Calculated properties

CuIr2La2 (space group C2/m, no. 12), barium on the lanthanum site, 1 in 12
functional: HSE06
ΔE_sub: 1.51 eV

chalcopyrite As2CdGe, bismuth on the cadmium site, 1 in 8
functional: r²SCAN
a-axis lattice constant: 6.060 angstrom
c: 11.31 angstrom
⟨d⟩ from the doped site to its 4 NNs: 2.848 angstrom
relative change in volume per atom: 2.831 %

LaNiPdSb2 (space group P4/nmm, no. 129), (100) face, 9.1 Å film
functional: r²SCAN
work function φ: 4.07 eV

CoO2Pd delafossite
functional: PBEsol
electronic DOS in a window of about ±0.4 eV centered on the Fermi energy: 0.328 states/eV per atom

Ra2GeO4 (space group I4/mmm), (001) surface, 13.3 Å film
functional: PBEsol
CBM depth below vacuum: 1.00 eV

CuPdSn4 (space group Fmmm, no. 69), neutral palladium on the copper site, 24-atom cell
functional: HISS
electronic DOS in a window of about ±0.4 eV centered on the Fermi energy: 0.330 states/eV per atom

Au2RhY (space group I4/mmm, no. 139), (100) face, 6.0 Å film
functional: HSE06
electronic DOS in a window of about ±0.2 eV centered on the Fermi energy: 0.518 states/eV per atom

Ti2VC2 (space group C2/m), (001) surface, 5.5 Å film
functional: HSE06
remark: doubtful: it includes the strain energy of another functional's geometry
specific surface energy: 2.63 J/m2

Pd7Y (space group Fm-3m, no. 225), neutral palladium monovacancy (next to 10 Pd and 2 Y), 32-atom cell
functional: HSE06
electronic DOS in a window of about ±0.4 eV centered on the Fermi energy: 0.675 states/eV per atom

AsNiPt5 (space group Pmmm, no. 47), silicon on the arsenic site, 1 in 4
functional: HSEsol
electronic DOS in a window of about ±0.4 eV centered on the Fermi energy: 0.362 states/eV per atom
net spin magnetisation per cell: 0.000 μB
largest on-site spin moment: 1.590 μB

Cu14GeZn (space group Amm2, no. 38), neutral copper monovacancy (site 2 of 7), 48-atom cell, from the pure elements
functional: r²SCAN+D3(BJ)-ATM+SOC
remark: doubtful: it includes the strain energy of another functional's geometry
formation energy E_f: 1.33 eV

CaCuMg (space group P4/nmm, no. 129), (100) face, 12.7 Å film
functional: r²SCAN+D3(BJ)
electronic DOS in a window of about ±0.2 eV centered on the Fermi energy: 0.559 states/eV per atom

L12 FeNi3, manganese on the nickel site, 1 in 24
functional: BEEF-vdW
electronic DOS in a window of about ±0.4 eV centered on the Fermi energy: 0.887 states/eV per atom
near-EF spin polarization: -59.77 %
net spin magnetisation per cell: 40.28 μB
largest on-site spin moment: 3.094 μB

Hf2NiTi (space group P4/mmm, no. 123), (110) face, 6.6 Å film
functional: r²SCAN
electronic DOS in a window of about ±0.2 eV centered on the Fermi energy: 1.280 states/eV per atom

Heusler GaNi2Ta, (110) face, 4.2 Å film
functional: PBEsol
electronic DOS in a window of about ±0.2 eV centered on the Fermi energy: 0.702 states/eV per atom

Co4Ga3Zn (space group P4/mmm, no. 123), (110) face, 6.0 Å film
functional: HISS
calculated E_gap: 0.00 eV

SSeZr (space group P6_3mc, no. 186), tellurium on the sulfur site, 1 in 8
functional: HSE06+D3(BJ)
calculated widest DOS gap near the Fermi level EF: 1.053 eV
calculated gap between the highest occupied and lowest unoccupied levels: 1.053 eV
observed: SSeZr (P-3m1): band gap = 1.46 eV (single crystal, n-type, approximate)

Sc4AsSb3 (space group Cmmm), Bi substituting for As, 1 in 4
functional: PBEsol
ΔE_sub: 1.24 eV

BeHgZnS3 (space group Imm2)
functional: HSE06
calculated E_gap: 2.34 eV

Al6HfMgN8 (space group C2/m, no. 12)
functional: B1WC
calculated widest DOS gap near the Fermi level EF: 2.420 eV
calculated gap between the highest occupied and lowest unoccupied levels: 2.420 eV

In2N8Sc3Y3 (space group Pm, no. 6)
functional: r²SCAN
calculated widest DOS gap near the Fermi level EF: 0.949 eV
calculated gap between the highest occupied and lowest unoccupied levels: 0.949 eV

Ir8In (space group I4/mmm), (110) surface, 11.6 Å film
functional: MACE-MPA-0 (machine-learned potential)
specific surface energy: 2.95 J/m2

C2HfSi2Ti3 (space group Pm, no. 6), neutral titanium monovacancy (site 3 of 3), 32-atom cell, from the pure elements
functional: r²SCAN+SOC
remark: doubtful: it includes the strain energy of another functional's geometry
formation energy E_f: 4.29 eV

BiSc3Te2 (space group I4/mmm, no. 139), (110) face, 11.7 Å film
functional: HSE03
work function φ: 3.47 eV